[PBEsol] orthorhombic Hf2TiRh3Ni2B (Amm2): volume = 13.4 Å³/atom